PBEsol gives niobium grain-boundary diffusion along the CSL Σ5 (310)[001] symmetric tilt boundary in face-centred cubic rhodium (remark: the same calculation in r2SCAN missed its lab check) a migration barrier of the Nb_Rh–V_Rh complex in the [001] direction of 1.23 eV, a migration barrier of the Nb_Rh–V_Rh complex in the [13̄0] direction of 1.35 eV and a Nb interstitial(cy) migration barrier along [13̄0] of 0.90 eV.